DFT results

BaMo3Te3, (0001)-cut slab, roughly 11 angstroms thick
functional: PBEsol
mean density of states in a window of roughly ±0.2 eV centred on EF: 0.587 states/eV per atom

tetragonal TaPt8(001) surface [I4/mmm, #139], 3.9 Å thick
functional: HSE06
mean density of states in a window of roughly ±0.2 eV centred on EF: 0.554 states/eV per atom

tetragonal SrRhCoAs2(100) surface [I-4m2, #119], 7.8 Å thick
functional: HSE12
mean density of states in a window of roughly ±0.2 eV centred on EF: 0.306 states/eV per atom

tetragonal WFe2Ni(100) surface [I-4m2, #119], 5.4 Å thick
functional: r²SCAN+rVV10
mean density of states in a window of roughly ±0.2 eV centred on EF: 0.814 states/eV per atom
spin polarization near the Fermi level: -46.72 %
maximum local spin moment: 3.083 μ_B

orthorhombic NbAu2(001) surface [Cmcm, #63], 7.2 Å thick
functional: LDA
mean density of states in a window of roughly ±0.2 eV centred on EF: 0.710 states/eV per atom

orthorhombic VMo3(010) surface [Immm, #71], 6.5 Å thick
functional: N12
remark: doubtful
mean density of states in a window of roughly ±0.2 eV centred on EF: 1.251 states/eV per atom

tetragonal V3Al(110) surface [P4/mmm, #123], 10.8 Å thick
functional: SOGGA
mean density of states in a window of roughly ±0.2 eV centred on EF: 0.956 states/eV per atom

Ru4NiSi5 [C2/m]
functional: HSE06
mean density of states in a window of roughly ±0.2 eV centred on EF: 0.366 states/eV per atom

orthorhombic Ta3V2Mo3(010) surface [Immm, #71], 11.2 Å thick
functional: HSE12s
mean density of states in a window of roughly ±0.2 eV centred on EF: 0.798 states/eV per atom

trigonal CrMoCN(11-20) surface [P3m1, #156], 4.2 Å thick
functional: PBEsol
mean density of states in a window of roughly ±0.2 eV centred on EF: 0.599 states/eV per atom

tetragonal Ag3Al5(110) surface [P4/mmm, #123], 6.1 Å thick
functional: r2SCAN
remark: doubtful
mean density of states in a window of roughly ±0.2 eV centred on EF: 0.323 states/eV per atom

V2Sn [I4/mmm], (101) surface, 15.2 Å film
functional: r2SCAN
mean density of states in a window of roughly ±0.2 eV centred on EF: 0.793 states/eV per atom